DFT results

Q: What does r²SCAN+rVV10 give for the etch step (*Ge)(*GeH)GeF2 + H2O(g) → (*GeH)GeF2(OH) + *GeH (H2O breaking the Ge-Ge back bond; once the site has reacted with 1 HF) on Ge(110) with a monolayer of H (one on each outermost Ge atom) (1.36 nm² cell)?
A: The ZPE correction to the reactant adsorption energy is 0.06 eV and the zero-point energy correction to the reaction energy relative to the separated reactants is -0.01 eV.

Q: What does r²SCAN+rVV10 give for the reaction N-H* + Ta(NtBu)(NEtMe)3 → N-Ta(NtBu)(NEtMe)2* + HNEtMe (first ligand exchange) on θ-TaN(0001), with a full layer of NH in the places of the next N (0.89 nm² cell) (remark: its electronic state is in doubt)?
A: The zero-point energy correction to the adsorption energy before reaction is 0.01 eV and the zero-point correction to ΔE_rxn, from the separated reactants to the separated products is 0.03 eV.

Q: What does r²SCAN+rVV10 give for the etch step *GaBr + HBr(g) → *GaBr-Br + H (on 1 N), where Br is shared with Ga (HBr splitting its H-Br bond; once the site has reacted with 1 HBr) on bare (10-10)-oriented GaN substrate (0.99 nm² cell)?
A: The ZPE correction to the reactant adsorption energy is 0.01 eV.

Task: estimate the r²SCAN+rVV10 result for the etch step (*Si)2(*SiCl)SiCl + Cl(g) → (*Si)(*SiCl)SiCl2 + *Si• (Cl• breaking the Si-Si back bond; biaxially strained by -2%) on Si(100)-(2×1), with one Cl on each dimer atom (1.14 nm² cell) (remark: its electronic state is in doubt; the radical is already chemically bound; without the halogen atom's spin-orbit coupling).
Answer: zero-point correction to the adsorption energy before reaction 0.01 eV

Task: estimate the r²SCAN+rVV10 result for the reaction Zn(C2H5)2(g) → ZnC2H5* + C2H5* (dissociative adsorption; ZnC2H5 goes to the In rest atom and C2H5 to the In adatom) at an adatom and the nearest rest atom (bare In and bare In) on clean In-adatom InN(0001)-(2×2) surface (1.30 nm² cell) (remark: an electron probably moves on adsorption; its electronic state is in doubt; the surface has already gained unpaired spins).
Answer: zero-point energy correction to the adsorption energy before reaction -0.04 eV

Task: estimate the r²SCAN+rVV10 result for the reaction O-H* + Ti(NMe2)4 → O-Ti(NMe2)3* + HNMe2 (first ligand exchange) on hydroxylated MgO(111), with 13.1 bridging OH per nm² (0.91 nm² cell).
Answer: zero-point energy correction to the adsorption energy before reaction 0.00 eV and zero-point vibrational energy (ZPVE) correction to the energy of reaction, from separated reactants to separated products 0.04 eV

Q: What does r²SCAN+rVV10 give for the etch step CHF3(g) → CF2 (near the surface, with no covalent bond to it) + F (on 1 Ti) + H (on 1 O), with the surface's Ti-O parted (CHF3 breaking its C-F bond) on clean anatase TiO2(001) (1.28 nm² cell) (remark: the surface is metastable, as it has a lower form)?
A: The zero-point correction to the adsorption energy before reaction is 0.04 eV and the ZPE correction to the reaction energy (separated reactants → product) is -0.10 eV.